| Compound | Symmetry | Functional | Remark | Formation energy [eV atom⁻¹] | expt. |
|---|---|---|---|---|---|
| orthorhombic BiBaS3 | Imma | r2SCAN | - | -1.1 | - |
| NaLiCs2S2 | C2/m | PBEsol | - | -1.0 | - |
| hexagonal CaSrNI | P6_3mc | PBEsol+D3 | doubtful: it includes the strain energy of another functional's geometry | -1.6 | - |
| tetragonal Mo2SrSi2C | P4/mmm | SCAN | doubtful: it includes the strain energy of another functional's geometry | -0.3 | - |
| Cr2Ir | Fd-3m | LDA | - | -0.1 | - |
| rhombohedral Ba3As2O8 | R-3m | r2SCAN+D3(BJ) | - | -2.6 | formation enthalpy -3421 kJ/mol (298 K) |
| cubic PdMgTe | F-43m | r2SCAN | - | -0.7 | - |
| orthorhombic PbGeSi2O8 | Immm | HSE06 | - | -1.9 | - |